Computed values

Task: estimate the r2SCAN meta-GGA result for ordered ZrIrSi0.25Ge0.75 in Pm, monoclinic.
Answer: average DOS within approximately ±0.4 eV of the Fermi level 0.515 states/eV per atom, Voigt–Reuss–Hill shear modulus 102.2 GPa, polycrystalline Young's modulus (Hill) 262.0 GPa, excess enthalpy over a mechanical mixture of Pnma ZrIrGe and Pnma ZrIrSi -2.932 meV/atom, Poisson's ratio νH in the Hill approximation 0.282 and longitudinal acoustic velocity (polycrystalline average) 5.409 km/s

Q: What does HSE12 give for a free-standing 2D crystal of ordered In0.75Ga0.25Te0.125Se0.875 in Cm, monoclinic (1-layer) (remark: doubtful)?
A: The IP is 6.42 eV.

Task: estimate the DFT (PBEsol) result for a Lu atom occupying a Ru lattice site (Lu_Ru) in FeSi-type RuSi in P2_13, cubic (1 in every 16 substituted).
Answer: substitution energy E_sub 1.00 eV

Q: What does r2SCAN meta-GGA give for a (001) surface slab of FeCo6Ni2 (roughly 10 angstroms thick, using the ordered phase's crystallographic axes, outermost cobalt atoms replaced by palladium)?
A: The work function Φ is 4.70 eV.

Task: estimate the r2SCAN meta-GGA result for a P atom occupying an As lattice site (P_As) in ordered InAs0.25Sb0.75 in P-1, triclinic (1 in every 4 substituted).
Answer: substitution energy E_sub 0.18 eV

Task: estimate the DFT (PBEsol) result for a MgPtIn(110) slab in F-43m, cubic (slab thickness = 6.7 Å).
Answer: surface formation energy 1.03 J/m²

Q: What does HSE06 hybrid DFT give for Cd2HgS2Se in Cmc2_1, orthorhombic?
A: The formation energy is -0.61 eV per atom.

Task: estimate the r2SCAN meta-GGA result for V substituting for Nb in NbRhCu4 in F-43m (1 in 4).
Answer: unit-cell parameter a 6.704 Å, average bond length at the dopant site (16 nearest neighbors) 2.796 Å and ΔV_atom/V_atom -1.027 %

Task: estimate the DFT (PBEsol) result for an ordered Sr0.5Ca1.5Ge(010) slab in Pmc2_1, orthorhombic (slab thickness = 9.0 Å).
Answer: IP 2.47 eV

Q: What does DFT (PBEsol) give for a MgPd2As(001) slab in Pnma, orthorhombic (slab thickness = 11.2 Å)?
A: The work function Φ is 4.45 eV.

Q: What does PET-OMat-S (machine-learned potential) give for CoNi3Cu2 in P4mm (remark: without LO-TO splitting)?
A: The highest phonon wavenumber at q = 0 (without LO–TO splitting) is 284 cm-1.

Task: estimate the HSE12s result for the (010) surface of Zr4Co in Ibam (12.6 Å film).
Answer: work function Φ 3.50 eV

Task: estimate the r2SCAN meta-GGA result for the neutral Cl vacancy (V_Cl) in CsScCdCl6 in P312, trigonal (periodic cell with 27 atoms).
Answer: net spin magnetisation per cell 1 μ_B

Task: estimate the GFN1-xTB (tight binding) result for a Ta atom occupying a Ti lattice site (Ta_Ti) in a sheet of TiS2 (dopant: Ta, 25%).
Answer: average DOS within approximately ±0.4 eV of the Fermi level 1.229 states/eV per atom

Q: What does HSE06 hybrid DFT give for a Si atom occupying a Ge lattice site (Si_Ge) (site 2 of 3) in HoCr6Ge6 in P6/mmm, hexagonal (dopant: Si, 16.7%)?
A: The average DOS within approximately ±0.4 eV of the Fermi level is 0.485 states/eV per atom, the spin polarization around the Fermi energy is -21.89 %, the net spin magnetisation per cell is 7.513 μ_B and the maximum site-projected spin moment is 3.522 μ_B.

Task: estimate the r2SCAN meta-GGA result for Sr2AuZn4Sn3 in C222, orthorhombic.
Answer: unit-cell parameter a 6.332 Å, b-axis lattice constant 6.343 Å and lattice parameter c 11.47 Å

Task: estimate the HSE06 hybrid DFT result for V5Ru2Fe in I4/mmm, tetragonal.
Answer: average DOS within approximately ±0.2 eV of the Fermi level 0.422 states/eV per atom

Task: estimate the HSE03+SOC result for the (100) surface of Hf2CN in P4/nmm (9.7 Å film).
Answer: average DOS within approximately ±0.2 eV of the Fermi level 0.331 states/eV per atom

Q: What does DFT-LDA give for a CsVSe3(110) slab in C222_1, orthorhombic (slab thickness = 6.5 Å)?
A: The work function Φ is 3.82 eV.

Task: estimate the DFT-LDA result for a RhAsS(010) slab in Pca2_1, orthorhombic (slab thickness = 5.8 Å).
Answer: calculated VBM–CBM gap 0.28 eV
Measurements on bulk RhAsS (phase not stated) find a band gap of 1.2 eV.

Q: What does HSE06 hybrid DFT give for Sn substituting for Ga (next to 8 Ga and 4 Hf) in HfZrGa6 in P4/mmm (1 in 24) (remark: doubtful)?
A: The substitution energy E_sub is 1.12 eV.

Task: estimate the OFR2 result for a substitutional Ag dopant (Ag_W) (14-fold site) in A15 W (dopant: Ag, 3.12%).
Answer: average DOS within approximately ±0.4 eV of the Fermi level 0.466 states/eV per atom

Q: What does r2SCAN meta-GGA give for an Y4Au5In(110) slab in P4/mmm, tetragonal (slab thickness = 5.0 Å)?
A: The mean nearest-neighbour distance is 2.890 Å, the separation of the film's two opposite outermost atomic planes is 3.122 Å and the smallest interatomic separation is 2.872 Å.

Q: What does PET-OMat-S (machine-learned potential) give for a Rb2NiS2(010) slab in Immm, orthorhombic (slab thickness = 10.7 Å)?
A: The surface formation energy is 0.51 J/m².

Q: What does r2SCAN+rVV10 give for VNiGe in P21/m?
A: The formation energy is -0.32 eV per atom.

Q: What does HSE06 hybrid DFT give for a NbVMo3(001) slab in Cmcm, orthorhombic (slab thickness = 8.8 Å) (remark: doubtful: it includes the strain energy of another functional's geometry)?
A: The surface formation energy is 2.94 J/m².

Task: estimate the HSE12s result for a Ra2TlTaO6(110) slab in Fm-3m, cubic (slab thickness = 9.0 Å).
Answer: calculated lowest direct bandgap 1.931 eV

Q: What does HSE06 hybrid DFT give for InFe3Ir4O14 in R-3m (remark: not the ground state; doubtful)?
A: The total magnetic moment per atom is 0.50 Bohr magnetons per atom.

Q: What does DFT (PBEsol) give for a neutral Ti-on-Ge antisite in Ti6Ge2Si in P31m (54-atom cell)?
A: The average DOS within approximately ±0.4 eV of the Fermi level is 0.750 states/eV per atom.

Q: What does HISS+SOC give for a LaC8(10-11) slab in P6/mmm, hexagonal (slab thickness = 6.3 Å)?
A: The average DOS within approximately ±0.2 eV of the Fermi level is 0.133 states/eV per atom.

Task: estimate the r2SCAN meta-GGA result for a sheet of GaBNP.
Answer: IP 5.54 eV

Q: What does Stillinger-Weber (force field) give for ordered CdS0.25Se0.5Te0.25 in I-42m, tetragonal?
A: The lowest zone-center optical phonon frequency (negative if imaginary) is 93.03 cm-1.